DFT results

Ag2 Mg1 Zn2 in C2/m by r2SCAN → field gradient Vzz (Mg) 0.84 ×10²¹ V/m², field gradient's asymmetry (Mg) 0.44, quadrupole coupling size (Mg) 4.05 MHz, highest NQR line (Mg) 1.17 MHz, field gradient Vzz (Ag) -2.47 ×10²¹ V/m², field gradient's asymmetry (Ag) 0.63